Computed values

ScZrN2 (R-3m)
functional: DFT (PBEsol)
density of states within about 0.2 eV of the Fermi level: 0.241 states/eV per atom
mean Fermi velocity: 8.163 10⁵ m/s

ScPt5Zn4(1 1 0) surface (P4/mmm), 8.2 Å thick film
functional: hybrid DFT (HSE06)
remark: doubtful
density of states within about 0.2 eV of the Fermi level: 0.372 states/eV per atom

MgTiZn2(1 1 0) surface (Fm-3m), 11.1 Å thick film
functional: DFT (r2SCAN)
density of states within about 0.2 eV of the Fermi level: 0.609 states/eV per atom

Mg4Au3Ga(1 1 0) surface (P4/mmm), 6.9 Å thick film
functional: r²SCAN+SOC
remark: doubtful
density of states within about 0.2 eV of the Fermi level: 0.317 states/eV per atom